DFT results

When p-type conduction in Rb2PtAs2 (Cmcm, #63) is calculated with r²SCAN with spin–orbit coupling (remark: The undoped crystal's own electrons and holes change the coefficient by 10 μV/K or more up to 10¹⁹ per cm³ at 600 K and up to 10²⁰ at 900 K, and the second set's often at heavier doping and lower temperature too. Those values, of which some even have their sign reversed, hang on the gap, and on giving electrons and holes the same relaxation time. r2SCAN usually makes a gap too narrow. HSE06 gives these bands a gap of 1.15 eV), the absolute Seebeck coefficient S(T = 300 K) at doping level N = 1e+18 cm⁻³ is 649 uV/K, the absolute Seebeck coefficient S(T = 300 K) at doping level N = 1e+19 cm⁻³ is 451 uV/K, the absolute Seebeck coefficient S(T = 300 K) at doping level N = 1e+20 cm⁻³ is 250 uV/K and the absolute Seebeck coefficient S(T = 300 K) at doping level N = 1e+21 cm⁻³ is 38 uV/K.